First-principles data

We ran PBEsol ΔSCF on r2SCAN+rVV10 geometries on a surface Ti atom (bonded to 5 O, and to Cl of the adsorbate; 1.6 Å below the adsorbate-free surface's top heavy atom; one of 2 alike) beside intact adsorbed Si(nPr)Cl3 on OH-terminated anatase TiO₂(001) (4.7 terminal OH nm⁻²) (at a coverage of 0.78/nm²) (remark: its lab check passed, but had no case like this; the real surface's full reconstruction is left out; its calibration, in a metal, may not carry over; less sure for a transition metal in a compound) and found that its binding energy E_b of the titanium 2p3/2 level with respect to the vacuum level of the surface without adsorbates (calibrated to one measured line) is 462.97 eV.

When a single Zn adatom on Si(100)-(2×1), with one OH and one H on each dimer, and every OH on the same side of the row is calculated with rev-vdW-DF2 (remark: the same calculation in r2SCAN+rVV10 missed its lab check on barriers; the adatom is only metastable, as it can react with the surface; the search for paths was incomplete; a lower route may have been missed; the saddle is unconfirmed), the lowest-barrier direction's hop activation energy is 0.137 eV.

When a Zn atom (bonded to 4 O; 3.95 Å from the defect) at interstitial H (charge -1; as H on metal; nearest metals Zn at 1.6 Å, Zn at 1.7 Å, In at 3.1 Å, In at 3.4 Å and Zn at 3.4 Å) in amorphous oxide with a metal composition of In:Ga:Zn = 5:1:6 is calculated with r²SCAN (remark: not checked against measurements; a learned potential made the glass; usually not the lowest form at this charge; includes a lasting rearrangement of the glass; without the cell's charged background, about 0.2 eV higher per unit of positive charge; with the core hole its sign may differ), the initial-state Zn 1s core-level binding energy shift relative to the Zn average in the defect-free film is 0.50 eV and the Zn 1s binding energy shift in the initial-state approximation, relative to the same atom without the defect is 0.23 eV.

When a single Pd atom adsorbed at the B step edge (triangular microfacet) of Au(111) is calculated with transition-state theory on r2SCAN+rVV10 (remark: this method missed its lab check on barriers), the jump rate per path over the step edge to the lower terrace at 25 °C is 36 s⁻¹, the jump rate per path over the step edge to the lower terrace at 100 °C is 5400 s⁻¹, the jump rate per path over the step edge to the lower terrace at 250 °C is 1.6e+06 s⁻¹ and the jump rate per path over the step edge to the lower terrace at 400 °C is 3.8e+07 s⁻¹.

We ran r²SCAN on an O atom (bonded to 3 In and 1 Ga; 2.56 Å from the defect) at an O vacancy holding one H (charge -1; as H on metal; the missing O was bonded to 1 In and 2 Ga; nearest metals Ga at 1.7 Å, Ga at 1.9 Å, In at 1.9 Å, In at 3.2 Å and In at 3.3 Å) in amorphous In-Ga oxide (In:Ga = 2:1) (remark: not checked against measurements; a learned potential made the glass; it may ionize in a larger cell; metals trap two of the electrons, and in HSE06 such forms are almost never as stable as charge +1; without the cell's charged background, about 0.2 eV higher per unit of positive charge; with the core hole its sign may differ) and found that its initial-state O 1s core-level binding energy shift relative to the O average in the defect-free film is 0.40 eV and its O 1s binding energy shift in the initial-state approximation, relative to the same atom without the defect is -0.12 eV.

When W_Hf-Va_O in monoclinic hafnium oxide (space group P2₁/c) (-1 charge state, spin-3/2, at the O site with 3 Hf neighbors at an average distance of 2.08 Å, near-C1 symmetry) is calculated with HSE, the total spin population on the Hf atoms is 0.22 electrons, the total spin population on the O atoms is 0.59 electrons and the total spin population on the W atoms is 2.19 electrons.

We ran r2SCAN+rVV10 on a loss peak (mostly the bend of NH bonded to two Si) in the infrared difference spectrum (after less before, reacting groups only, field normal to the surface, 20 cm-1 line width) of the step N-H* + B2H6 → N-B2H5* + H2 on β-Si₃N₄(0001) with 6.0 NH₂/nm² and 6.0 NH/nm² (supercell cross-section 1.5 nm²) (remark: such values missed their lab check in r2SCAN+rVV10; the product may have lower forms) and found that its wave number (harmonic) is 1219 cm^-1.

When the elementary step CH₃CH(CH₃)OH* → CH₃CH(CH₂)OH* + H* on C₂H₅-covered Ru(0001) with 4.9 preadsorbed C₂H₅ per nm² (cell cross-section 1.02 nm^2) is calculated with RPBE//rev-vdW-DF2 (remark: the layer has a lower arrangement that the search missed; the search may have missed a lower arrangement of the layer; the reactant is unbound in this method, so this means little), the activation barrier relative to the adsorbed reactant is 1.21 eV.

We ran PBE0-D3(BJ)//ωB97X-D3(BJ) on the gas-phase reaction RuCp2 + Si(NH2)(OSiH3)3 → Ru(NH2)Cp + Si(OSiH3)3(cyclo[CHCHCHCHCH]) (second reactant: a molecular model of an amino group on oxide; surface modeled: silicon oxynitride) (remark: not checked against measurements; another of the model's groups binds in the highest saddle, which may lie too low) and found that its enthalpy of the singlet transition state for step 2 of 2 relative to the separated reactants at 298 K is 241.9 kJ mol⁻¹.

When a Ga atom (bonded to 4 O at 1.82 to 1.90 Å) (the lower in coupling of 2 such) in amorphous oxide with a metal composition of In:Ga:Zn = 2:1:3 (undefected host, quenched structure no. 7) is calculated with r2SCAN with semicore states (remark: such values missed their lab check; a learned potential made the glass), the ⁷¹Ga NMR quadrupolar coupling parameter C_Q is -16.1 MHz.

We ran ωB97M-V//ωB97X-D3(BJ) on the gas-phase oxidative addition of GeH₄ to PtCl₂(CO)₂ to form PtH(GeH₃)Cl₂(CO)₂ (remark: this method missed its lab check on activation energies) and found that its activation enthalpy at 298 K relative to the separated reactants on the singlet surface is 75.3 kJ mol⁻¹.

We ran r2SCAN+rVV10 on a surface O atom (bonded to 2 Al; 4.8 Å below the adsorbate-free surface's top heavy atom) beside the adsorbed product of the step O-H* + InMe3 → O-InMe2* + CH4 on amorphous Al₂O₃ surface with OH at an areal density of 7.2 nm⁻² (at a coverage of 0.90/nm²) (remark: one small patch, and a learned potential made the glass; the surface is metastable, as it has a lower form; the product may have lower forms) and found that its minimum bond distance r_min(O–Al) is 1.70 angstrom and its max. O-Al bond distance is 1.72 angstrom.

When the band of the symmetric N-C stretch of CH3 bonded to N (2 modes per cell) at the reacting site before the step O-H* + O-Hf(C5H5)(NMe2)2* → (O)2Hf(C5H5)(NMe2)* + HNMe2 (earlier: HfCp(NMe2)3 binds at O-H and loses NMe2 as HNMe2) on a-SiO₂ with 4.1 surface OH sites per nm² (supercell cross-section 1.5 nm²) is calculated with GGA-PBEsol (remark: one small patch, and a learned potential made the glass), the average bond length for the stretching mode is 1.456 angstrom.

When niobium nitride (space group Fm-3m) ([100] tensile test at a constant confining pressure of 8 GPa, other stresses relaxed, stress and strain measured from the hydrostatically compressed state) is calculated with r²SCAN (remark: in r2SCAN the structure is unstable, or nearly so, even before it's strained), the true tensile stress at 1% strain is 6.79 GPa, the true tensile stress at 2.5% strain is 15.1 GPa, the true tensile stress at 5% strain is 25.3 GPa, the true tensile stress at 7.5% strain is 31.0 GPa, the true tensile stress at 10% strain is 34.7 GPa and the true tensile stress at 12.5% strain is 36.0 GPa.

We ran LAK with a full core hole on r2SCAN geometries on an O atom (of a hydroxyl; neighbours Ga at 1.89 Å (which has 4 O), Ga at 1.89 Å (4 O); H at 0.973 Å; 0.97 Å from the defect) at interstitial H (charge +1; as a hydroxyl; nearest metals Ga at 2.4 Å, Ga at 2.4 Å, Ga at 2.8 Å, Ga at 3.0 Å and Ga at 3.1 Å) in amorphous GaZnO_x (Ga/Zn = 5/1) (smeared by 1 eV, energy axis anchored to the peak position measured for ZnO) (remark: such values missed their lab check; a learned potential made the glass) and found that its O K-edge absorption onset at a cross section of 0.25 Mb is 534.89 eV, its center of gravity of the O K-edge absorption from 528 to 548 eV is 539.51 eV and its oxygen K-shell absorption peak energy E_p (only peak) is 537.1 eV.

When Hf_Ga-N_O in monoclinic gallium oxide (lowest-energy structure taken separately for each charge) is calculated with HSE (remark: the pair may not be bound; not checked against measurements), the ε(2+/+) − E_v is 1.36 eV, the pressure derivative of the (+2/+1) level position above the valence-band maximum is -5 meV/GPa and the pressure coefficient of the (+2/+1) transition level relative to the conduction band, as depth below the CBM is 51 meV/GPa.

We ran r²SCAN on a Sr_Zr center in baddeleyite (zirconia) (M_tot = 1 μ_B at q = +1, M_tot = 0 μ_B at q = 0) (remark: the same atoms are lower as another defect; such energies were too low in their lab check) and found that its vertical transition energy for radiative electron capture, initial charge state +1 is 2.82 eV.

When GaN (space group P63mc) doped with 2.7×10²¹ cm⁻³ Cl (6.25% of the N sublattice) (neutral dopants in a periodic supercell, undoped r2SCAN lattice parameters, without SOC) is calculated with LAK on r2SCAN geometries (remark: not checked against measurements; the structure may be peculiar to so small a cell), the doping-induced valence band edge shift (aligned at the host cores) is -0.164 eV, the spectral weight retained by the valence band edge is 93 % and the Cl contribution to the valence band maximum is 2.0 %.

We ran rev-vdW-DF2//r2SCAN+rVV10 on the etch reaction LaCl3(s) + PEt3(g) → LaCl3(PEt3)(g) of crystalline LaCl₃ (space group P63/m) (remark: only r2SCAN+rVV10 has a lab check's verdict) and found that its ΔE_overall per atom removed is 1.91 eV.

When Y_Zr-Hᵢ in ordered Hf₀.₅Zr₀.₅O₂ (space group Pc) (polar orthorhombic phase, Hf and Zr in alternate (001) planes, charge +1, spin 1/2, about C1 symmetry, nucleus: O with 2 Hf at 2.06 to 2.33 Å, 1 Zr at 2.20 Å and 1 O at 2.34 Å, 2.34 Å from the atom with the most spin) is calculated with HSE (remark: a lower, rearranged state exists), the oxygen-17 hyperfine interaction tensor eigenvalue closest to zero is 9.62 MHz, the oxygen-17 hyperfine interaction tensor eigenvalue with the middle absolute value is 10.7 MHz, the largest-magnitude principal value of the ¹⁷O hyperfine tensor is -151 MHz and the core contribution to the ¹⁷O Fermi contact term is 46.4 MHz.

We ran LAK on r2SCAN geometries on an O atom (bonded to 4 In; 3.11 Å from the defect) at an O vacancy holding two H (charge 0; as two H on metals; the missing O was bonded to 3 In; nearest metals In at 2.2 Å, In at 2.3 Å, In at 2.4 Å, In at 3.2 Å and In at 3.2 Å) in In₂O₃ with an amorphous structure (remark: such values missed their lab check; a learned potential made the glass) and found that its electric quadrupole coupling constant C_Q of the O-17 nucleus is 2.24 MHz.

When Be_Ga-Ca_Ga in wurtzite gallium nitride (charge -1, spin 1/2, about C1 symmetry, nucleus: Be with 4 N at 1.79 to 1.81 Å, part of the defect, 1.8 Å from the atom with the most spin) is calculated with HSE, the local p-channel spin population (PAW-sphere projection) is -0.007 electrons.

When dissolved Pt in NbAl3 (space group I4/mmm) (rich limits set by the pure elements or spontaneous vacancies, ignoring other compounds) is calculated with PBEsol on r2SCAN geometries (remark: the same calculation in r2SCAN missed its lab check), the activation energy for Al-vacancy-mediated diffusion at equilibrium under Nb-rich conditions, referenced to the most stable site is 4.11 eV and the activation energy for Al-vacancy-mediated diffusion at equilibrium under Al-rich conditions, referenced to the most stable site is 5.36 eV.

When the gas-phase ligand exchange CoCl2 + Al(N(CH3)2)3 → Co(N(CH3)2)Cl + Al(N(CH3)2)2Cl is calculated with transition-state theory with Eckart tunneling on r2SCAN-D4//ωB97X-D3(BJ) (remark: not checked against measurements; in ωB97M-V at 300 °C it's limited by collisions, so only an upper bound; part of the path wasn't followed, so the barrier may be higher; overstated, as the saddle lies below the reactants; the pair may be trapped as a complex), the common logarithm of the high-pressure limiting rate coefficient in cm³ molecule⁻¹ s⁻¹ at 100 °C is -9.6, the common logarithm of the high-pressure limiting rate coefficient in cm³ molecule⁻¹ s⁻¹ at 200 °C is -9.5, the common logarithm of the high-pressure limiting rate coefficient in cm³ molecule⁻¹ s⁻¹ at 300 °C is -9.5 and the common logarithm of the high-pressure limiting rate coefficient in cm³ molecule⁻¹ s⁻¹ at 400 °C is -9.5.